Calculated properties

compound; system; functional; remark; result
amorphous SiO2 with 1.4 free OH per nm²; one impact of a neutral 50 eV Ar atom, incident along the normal, aimed at a point 0.1 Å from the highest Si atom, on a line that passes 1.28 Å from O at the top and 1.96 Å from H 0.1 Å above the top, slab at 0 K, depths below the host's highest atom, negative above it; r²SCAN molecular dynamics; "the slab is thin for this impact; one trajectory, not a mean; a learned potential made the glass"; "projectile depth after 0.8 fs -3.07 Å; projectile depth after 5 fs -2.42 Å; projectile depth after 9.2 fs -1.78 Å; projectile depth after 13.6 fs -1.13 Å; projectile depth after 18.4 fs -0.50 Å; projectile depth after 20.9 fs -0.27 Å"
bare Si(100)-p(2×2) surface with asymmetric dimers; one impact of a neutral 25 eV C atom, normal incidence, aimed 0.1 Å from the topmost Si atom, impact parameters 0.10 Å to top-layer Si and 1.82 Å to Si lying 1.4 Å below the top, slab temperature 0 K, depth measured from the topmost host atom (negative above it); r²SCAN molecular dynamics; one trajectory, not a mean; "projectile depth after 0.4 fs -3.51 Å; projectile depth after 3.6 fs -2.88 Å; projectile depth after 6.6 fs -2.25 Å; projectile depth after 9.6 fs -1.62 Å; projectile depth after 13.2 fs -1.03 Å; projectile depth after 15.1 fs -1.02 Å"